{"formula": "monoclinic Hf2PtSe4Te2", "sg": "Cm, #8", "xc": "r2SCAN+rVV10", "average electron effective mass [m0]": 0.82}
{"formula": "tetragonal Li2BeSnSe4", "sg": "I-4, #82", "case": "under an applied pressure of 1.5 GPa", "xc": "PBEsol", "remark": "doubtful", "average electron effective mass [m0]": 0.29}
{"formula": "CaLiBi", "sg": "P63/mmc", "xc": "rMS-RPBEl", "remark": "doubtful: the gap is so narrow that the bands may be inverted", "average electron effective mass [m0]": 0.37}
{"formula": "orthorhombic Al2STe2", "sg": "Imm2, #44", "xc": "optB88-vdW", "average electron effective mass [m0]": 0.42}